DFT results

| Compound | Case | Theory | Average bond distance r(Au–Br) [Å] | Mean bond length ⟨Au–Ow⟩ [Å] | Number of hydrogen bonds donated to outer-sphere water molecules | Number of hydrogen bonds donated to the solute by outer-shell water molecules |
|---|---|---|---|---|---|---|
| aqueous [AuBr3(H2O)] complex | square planar, singlet | B3LYP-D4/C-PCM with 12 explicit outer waters | 2.466 | 2.076 | 2 | 3 |